Task: estimate the optB88-vdW result for a (001) film of ZrAuAl2 (about 13 Å thick (on the ordered crystal's own axes), with Ga for the outermost Al).
Answer: density of states N(E) averaged over approximately E_F ± 0.2 eV 0.646 states/eV per atom

Q: What does HSE06 give for a (010)-oriented surface of HfPd6Zn5 [Cmmm, No. 65] (t_film = 6.0 Å)?
A: The density of states N(E) averaged over approximately E_F ± 0.2 eV is 0.512 states/eV per atom.

Task: estimate the r2SCAN result for the (101) surface of Ta4RhCo [P4/mcc] (3.9 Å film).
Answer: density of states N(E) averaged over approximately E_F ± 0.2 eV 0.899 states/eV per atom

Task: estimate the PBEsol result for BaMgAl2Si [Imm2].
Answer: density of states N(E) averaged over approximately E_F ± 0.2 eV 0.310 states/eV per atom, Hill-averaged shear modulus G_H 37.92 GPa, E_Hill 92.13 GPa, Poisson's ratio from the Hill-averaged bulk and shear moduli 0.215, isotropic aggregate V_P 5.443 km s⁻¹ and transverse elastic wave velocity in the polycrystal 3.281 km s⁻¹

Task: estimate the PBEsol result for a (10-11)-oriented surface of Co4Cu [R-3m, No. 166] (t_film = 8.5 Å).
Answer: density of states N(E) averaged over approximately E_F ± 0.2 eV 1.008 states/eV per atom, spin polarization near E_F -69.42 % and largest atomic spin magnetic moment 1.882 μ_B

Q: What does PBEsol give for the (100) surface of Fe2Pd8Sb [C2/m] (6.7 Å film)?
A: The density of states N(E) averaged over approximately E_F ± 0.2 eV is 0.720 states/eV per atom and the largest atomic spin magnetic moment is 3.372 μ_B.

Task: estimate the LDA result for the (11-20) surface of TaNiSi [R-3m] (7.7 Å film).
Answer: density of states N(E) averaged over approximately E_F ± 0.2 eV 0.786 states/eV per atom

Q: What does PBEsol give for a (110) film of Ir2Co (approximately 9 Å thick, {100} in cubic notation, with rhodium replacing the outermost cobalt)?
A: The density of states N(E) averaged over approximately E_F ± 0.2 eV is 1.277 states/eV per atom, the spin polarization near E_F is -3.39 % and the largest atomic spin magnetic moment is 1.052 μ_B.

Task: estimate the TASK result for a (11-20)-oriented surface of SrPdSb [P-6m2, No. 187] (t_film = 11.3 Å).
Answer: density of states N(E) averaged over approximately E_F ± 0.2 eV 0.518 states/eV per atom

Task: estimate the r2SCAN result for a (110)-oriented surface of Hf3Cu [P4/mmm, No. 123] (t_film = 11.0 Å).
Answer: density of states N(E) averaged over approximately E_F ± 0.2 eV 1.142 states/eV per atom

Q: What does WC give for a (0001)-oriented surface of Pd3In [P63/mmc, No. 194] (t_film = 20.4 Å)?
A: The density of states N(E) averaged over approximately E_F ± 0.2 eV is 0.858 states/eV per atom.

Q: What does HSEsol give for a (11-20)-oriented surface of TiIrGe [P-6m2, No. 187] (t_film = 10.6 Å)?
A: The density of states N(E) averaged over approximately E_F ± 0.2 eV is 0.673 states/eV per atom.

Q: What does MS0 give for a (100)-oriented surface of Y8FeGa2 [C2/m, No. 12] (t_film = 8.5 Å)?
A: The density of states N(E) averaged over approximately E_F ± 0.2 eV is 0.584 states/eV per atom.

Task: estimate the r2SCAN result for a (110)-oriented surface of Pd4NiIn5 [P4/mmm, No. 123] (t_film = 9.0 Å).
Answer: density of states N(E) averaged over approximately E_F ± 0.2 eV 0.383 states/eV per atom

Q: What does HSEsol give for a (100)-oriented surface of Sr2NbO4 [I4/mmm, No. 139] (t_film = 4.0 Å)?
A: The density of states N(E) averaged over approximately E_F ± 0.2 eV is 0.384 states/eV per atom.

Q: What does r2SCAN+rVV10 give for the (11-20) surface of CoCuSnBi [P3m1] (4.1 Å film) (remark: doubtful)?
A: The density of states N(E) averaged over approximately E_F ± 0.2 eV is 0.534 states/eV per atom.